First-principles data

substrate-free ZrO₂ film with a thickness of 8 cation layers, cut parallel to the (011) plane of the polar Pca21 crystal, polar axis [001], substitutions of 2 F for one O, 1 per side per 38 Å², surfaces named by the polarization before relaxation by r2SCAN+rVV10 (remark: not checked against measurements) -> E_rel of the parent crystal (reference: bulk monoclinic P21/c) 34.8 meV per cation
T-phase (P42/nmc) HfO₂ (112) film with 8 layers of metal ions and vacuum on both sides, 1 oxygen per 36 Å² of each face exchanged for 2 fluorine apiece, indices for lattice parameters 3.6, 3.6 and 5.2 Å by r2SCAN on r2SCAN+rVV10 geometries (remark: not checked against measurements) -> E_rel of the parent crystal (reference: bulk monoclinic P21/c) 147.5 meV per cation
a free-standing (001) film of 6 cation layers cut from polar orthorhombic (Pca21) Hf0.5Zr0.5O2, polar axis c, Hf and Zr in alternate planes, 1×2 cell, with 3 × (F⁻ added on the positive face and O replaced by F on the negative face) per 53 Å² cell by LDA on r2SCAN+rVV10 geometries (remark: not checked against measurements) -> E_rel of the parent crystal (reference: bulk monoclinic P21/c) 43.9 meV per cation